{"compound": "α-quartz SiO2", "space_group": "P3221, trigonal", "system": "H_i defect, charge 0, spin 1/2, about C2 symmetry, nucleus: O with 2 Si at 1.61 Å, 2.31 Å from the atom with the most spin, mean of 2 alike", "method": "HSE06 hybrid DFT", "remark": "this charge is never the stable one", "net p spin on the atom (in its PAW sphere) [electrons]": 0.019}
{"compound": "gas-phase reaction CH3CCH → CH2CCH + H", "method": "a collision-limit estimate on CCSD(T)//PBE0-D3(BJ) with Lindemann falloff", "remark": "not checked against measurements", "log10 of an upper bound on the rate constant in s⁻¹ (300 °C, in 100 Pa of N2)": -18.3}
{"compound": "amorphous InGaZnO4 of low density (4.75 g/cm³)", "system": "In atom (bonded to 5 O; 3.77 Å from the defect) at an O vacancy holding two H (charge 0; as two H on metals; the missing O was bonded to 2 In, 1 Ga and 1 Zn; nearest metals In at 2.0 Å, Ga at 2.3 Å, In at 2.5 Å, Zn at 2.5 Å and Zn at 3.4 Å)", "method": "r2SCAN meta-GGA", "remark": "not checked against measurements; a learned potential made the glass; with the core hole its sign may differ", "initial-state In 1s binding-energy shift (relative to its element's mean in the defect-free film) [eV]": -0.45, "initial-state In 1s binding-energy shift (relative to the same atom without the defect) [eV]": -0.24}
{"compound": "gas-phase reaction YCl2(OMe) → YCl2 + OMe", "method": "ωB97M-V//PBE0-D3(BJ)", "remark": "not checked against measurements", "bond dissociation enthalpy at 298 K [kJ/mol]": 489.6, "Gibbs energy of reaction at 298 K and 1 bar [kJ/mol]": 449, "Gibbs energy of reaction at 500 K and 1 bar [kJ/mol]": 418, "Gibbs energy of reaction at 700 K and 1 bar [kJ/mol]": 387}
{"compound": "(0001) surface of β-Si3N4 bearing 6.0 OH and 6.0 NH per nm²", "system": "recoil ejection of Si(OH) from the surface, Si(OH) with 3 Si-N bonds to the surface given a translational kick straight out along the normal, its Si starting 1.31 Å under the highest atom, in a 1.50 nm² cell at 0 K", "method": "r2SCAN molecular dynamics", "remark": "not checked against measurements; the threshold for a recoil of one of its atoms alone could be quite different", "threshold recoil energy [eV]": 21.3, "ratio of the threshold recoil energy to the frozen-atom removal energy": 1.62}
{"compound": "Si(100)-(2×1) with H-Si-Si-H surface dimers (one H per dimer atom)", "system": "reaction HfCpCl3 → Hf(C5H5)Cl2* + Cl* (opening one of the surface's Si-Si bonds; HfCpCl3 = trichloro(cyclopentadienyl)hafnium), surface cell area 1.18 nm²", "method": "r2SCAN+rVV10", "length of the new Hf-Si bond in the product [Å]": 2.62, "length of the new Cl-Si bond in the product [Å]": 2.07}
{"compound": "NbAs", "space_group": "I41md", "system": "free-standing 1.77 nm thick (001) film, 12 atomic layers, unlike faces with the top one Nb-terminated, with 8.3 H atoms/nm² adsorbed in an ordered layer on the top face", "method": "r2SCAN meta-GGA", "remark": "magnetic here, unlike the bulk, perhaps spuriously", "height of H above the film's highest atom [Å]": 1.15, "shortest distance from adsorbed H to Nb [Å]": 2.08}
{"compound": "O-precovered Ru(0001) (0.25 ML, hcp hollows, 2×2 overlayer)", "system": "reaction Ru(dmbd)(CO)3 → C9H9O3Ru* + H* (dissociative adsorption; dmbd = 2,3-dimethylbutadiene), 1.01 nm² supercell", "method": "rev-vdW-DF2//r2SCAN+rVV10", "remark": "r2SCAN+rVV10 missed its lab check on barriers; a higher saddle may lie on the way", "activation barrier (from the adsorbed state) [eV]": 1.78, "transition-state energy (relative to the separated reactants) [eV]": -1.31, "reverse barrier [eV]": 0.25}
{"compound": "HfO2:In (Pca2₁, 6.25% cation-site substitution, 1.56% of O sites vacant for charge balance)", "system": "film orientation (001), +2% biaxial strain, Hf30In2O63 simulation cell, one quasi-random structure", "method": "DFT-LDA", "remark": "not checked against measurements", "lattice constant a [Å]": 5.287, "lattice constant b [Å]": 5.087, "lattice constant c [Å]": 4.952}
{"compound": "4H-SiC with SiO2 films on its polar faces (model 4)", "system": "C atom (bonded to 1 F at 1.39 Å and 3 C at 1.63 Å; bonded to the added F; 0.9 Å into the 4H-SiC from the interface at the Si face (0001) of 4H-SiC) at a C dangling bond (backed by three C, a C on a Si site of the top layer) with added F (charge 0; 0.2 Å into the 4H-SiC from the interface at the Si face (0001) of 4H-SiC) in a stack", "method": "HSE06 hybrid DFT", "remark": "one small model of the interface", "intrinsic-atomic-orbital (IAO) charge of C (ground state) [e]": 0.36}
{"compound": "amorphous SiBCN with 8% H (modelled as Si28B24N54C8H10)", "system": "reaction B-C + HF → B-F + H-C of one molecule with one B-C bond, at one 1.64 Å bond picked for a low product, with the attacked B bonded to 1 N and 2 C, and the leaving C to 2 B and 2 Si at angles of 91°, 117° and 121° to the bond", "method": "PBE0-D3(BJ) on r2SCAN+rVV10 geometries", "remark": "the same calculation in r2SCAN+rVV10 missed its lab check on reaction energies; the glass is a bond-switching model; this glass's gap and easiest reactions may be those of defects; the molecule splits at another bond first", "reaction energy (from the free gas and the empty glass, negative if favourable) [eV]": -2.26}
{"compound": "H(ads) on Rh(111) predosed with H to 12.7 atoms per nm²", "system": "supercell area of 1.57 nm²", "method": "RPBE//rev-vdW-DF2", "remark": "the same calculation in rev-vdW-DF2 missed its lab check on clean surfaces; the clean surface's cell may differ in width", "change in adsorption energy from the clean surface (positive if weaker) [eV]": 0.06}